First-principles data

| compound | space group | system | functional | remark | result |
|---|---|---|---|---|---|
| Ca3GeO5 | P-43m | -1% biaxial strain in the (001) plane | r²SCAN | - | energy relative to the unstrained structure 1.008 meV/atom; direction-averaged in-plane stress σip (positive for tension) -0.981 GPa |
| ordered RuSi0.75Ge0.25 | R3 | +2.4% strain along the [1-100] axis, no transverse cell relaxation | r²SCAN | - | energy relative to the unstrained structure 8.472 meV/atom; axial stress under uniaxial loading (tensile positive) 8.242 GPa |
| Ru6Cu2IrCo6 | Cm | -0.8% uniaxial strain along [001] | PET-OMat-S (machine-learned potential) | not the ground state | energy relative to the unstrained structure 0.879 meV/atom; axial stress under uniaxial loading (tensile positive) -2.792 GPa |
| FeCo4Ni2 | R3m | -0.5% (0001) biaxial strain | MEAM (force field) | - | energy relative to the unstrained structure 0.659 meV/atom; direction-averaged in-plane stress σip (positive for tension) -1.960 GPa |
| Pd5NiGe4 | Pm | +1.5% strain along the [100] axis, no transverse cell relaxation | MACE-MPA-0 (machine-learned potential) | - | energy relative to the unstrained structure 1.365 meV/atom; axial stress under uniaxial loading (tensile positive) 1.817 GPa |
| Cu2ZnSnS4 (copper zinc tin sulphide) | I-4 | -3.6% strain along the [110] axis, no transverse cell relaxation | vdW-DF2 | - | energy relative to the unstrained structure 8.741 meV/atom; axial stress under uniaxial loading (tensile positive) -3.501 GPa |
| C3H5N3O8 | Cmc21 | -1.5% biaxial strain in the (001) plane, other dimensions held | rVV10 | - | energy relative to the unstrained structure 0.729 meV/atom; direction-averaged in-plane stress σip (positive for tension) -0.804 GPa |
| CrFe2Ni5 | I4/mmm | -3% biaxial strain in the (001) plane | MEAM (force field) | - | energy relative to the unstrained structure 17.19 meV/atom; direction-averaged in-plane stress σip (positive for tension) -8.318 GPa |
| YbCo2Ga2 | I4/mmm | -3% biaxial strain in the (001) plane, other dimensions held | r²SCAN | - | energy relative to the unstrained structure 21.31 meV/atom; direction-averaged in-plane stress σip (positive for tension) -7.634 GPa |
| NaAuO2 (sodium aurate) | Cmcm | uniaxial strain ε = +3% along [010] | AM05 | - | energy relative to the unstrained structure 4.189 meV/atom; axial stress under uniaxial loading (tensile positive) 2.835 GPa |
| BaPb3 | R-3m | -1.6% (0001) biaxial strain | PET-OMat-S (machine-learned potential) | - | energy relative to the unstrained structure 3.426 meV/atom; direction-averaged in-plane stress σip (positive for tension) -1.048 GPa |
| ScTa6Nb2 | P-3m1 | uniaxial strain ε = +2% along [11-20] | PET-OMat-S (machine-learned potential) | - | energy relative to the unstrained structure 2.355 meV/atom; axial stress under uniaxial loading (tensile positive) 2.025 GPa |
| YRuPO | P4/nmm | -1% biaxial strain in the (001) plane | SevenNet-0 (machine-learned potential) | - | energy relative to the unstrained structure 3.020 meV/atom; direction-averaged in-plane stress σip (positive for tension) -3.088 GPa |
| OsSn2 | I4/mcm | uniaxial strain ε = -3% along [100] | PET-MAD-S 1.6 (machine-learned potential) | - | energy relative to the unstrained structure 9.576 meV/atom; axial stress under uniaxial loading (tensile positive) -5.284 GPa |
| hcp aluminium | - | +1.6% strain along the [0001] axis, no transverse cell relaxation | EAM (force field) | - | energy relative to the unstrained structure 1.039 meV/atom; axial stress under uniaxial loading (tensile positive) 1.288 GPa |
| ordered Hf0.5Ti0.5S0.5Se1.5 | Pm | +4.5% [010]/[100] shear strain | r2SCAN+D3(BJ) | - | energy relative to the unstrained structure 1.801 meV/atom; τ_shear 0.553 GPa |